Relaxed structures from a DFT study of the aqueous cleavage of the Si-N bond of Si(SiH3)3-NHSiH3 (a cluster model of silicon-rich nitride) by water; 3 further explicit waters

They can include metastable forms and fragments. Learned potentials proposed many of the starting structures.

The reactants' complex (21 H, 1 N, 4 O and 5 Si atoms, singlet), relaxed in B3LYP-D4 in a continuum of water:
31
pbc="F F F"
Si -0.317 -0.798 -1.873
Si 1.128 0.868 -1.055
Si 1.787 2.223 -2.865
Si 3.052 -0.139 -0.158
N 0.307 1.793 0.201
Si -1.299 2.461 0.073
O 0.396 -2.742 1.713
O -2.29 -3.239 1.328
O -2.834 -0.647 2.048
O -0.175 -0.119 2.404
H 0.509 -1.833 -2.55
H -1.282 -0.256 -2.866
H -1.079 -1.437 -0.77
H 2.789 3.238 -2.438
H 0.612 2.944 -3.427
H 2.388 1.396 -3.945
H 3.854 -0.715 -1.269
H 3.88 0.878 0.546
H 2.722 -1.223 0.803
H 0.946 2.376 0.751
H -2.14 1.443 -0.598
H -1.82 2.752 1.43
H -1.346 3.713 -0.728
H -0.533 -3.003 1.496
H 0.882 -2.807 0.878
H -2.532 -3.343 0.396
H -2.58 -2.323 1.567
H -1.896 -0.384 2.236
H -3.301 -0.549 2.891
H 0.127 -1.014 2.118
H 0.047 0.485 1.663

The products' complex (21 H, 1 N, 4 O and 5 Si atoms, singlet), relaxed in B3LYP-D4 in a continuum of water:
31
pbc="F F F"
Si -0.224 2.39 2.113
Si 1.01 1.536 0.3
Si 3.04 2.705 0.105
Si -0.232 1.891 -1.673
N -2.622 -0.84 0.45
Si -2.567 -1.541 -1.146
O 1.382 -0.076 0.525
O -0.283 -1.667 1.778
O 1.716 -1.935 -1.474
O 0.486 -3.798 0.165
H 0.506 2.217 3.397
H -1.542 1.71 2.228
H -0.464 3.842 1.895
H 2.761 4.15 -0.104
H 3.863 2.553 1.335
H 3.833 2.206 -1.051
H -1.657 1.494 -1.518
H -0.197 3.34 -2.012
H 0.342 1.126 -2.813
H -3.436 -1.094 1.014
H -2.848 -2.988 -0.993
H -3.545 -0.964 -2.107
H -1.207 -1.343 -1.697
H 1.645 -1.199 -0.82
H 0.737 -0.656 1.043
H -1.151 -1.404 1.367
H -0.038 -2.503 1.315
H -2.507 0.174 0.503
H 1.073 -1.71 -2.164
H 0.966 -3.212 -0.47
H 1.159 -4.404 0.509

An intermediate (21 H, 1 N, 4 O and 5 Si atoms, singlet), relaxed in B3LYP-D4 in a continuum of water:
31
pbc="F F F"
Si -1.774 1.791 -2.173
Si -0.507 0.619 -0.575
Si 0.305 1.992 1.162
Si 1.563 1.294 -1.882
N -0.061 -1.122 -0.819
Si -1.321 -2.285 -1.213
O -1.931 -0.047 0.37
O 3.035 -0.844 2.211
O -1.29 -1.197 2.682
O 0.824 -2.003 1.516
H -1.788 1.051 -3.469
H -1.145 3.116 -2.451
H -3.206 2.057 -1.833
H 0.324 3.406 0.686
H 1.72 1.672 1.522
H -0.456 1.984 2.449
H 1.491 1.088 -3.372
H 2.791 0.513 -1.496
H 2.003 2.724 -1.753
H 0.757 -1.256 -1.416
H -1.908 -2.896 0.001
H -2.402 -1.708 -2.048
H -0.659 -3.363 -1.997
H -2.635 0.603 0.506
H -1.613 -0.724 1.856
H 2.993 0.105 2.001
H 3.787 -1.181 1.696
H 0.05 -1.7 2.128
H -1.171 -0.504 3.35
H 0.54 -1.65 0.57
H 1.684 -1.533 1.789
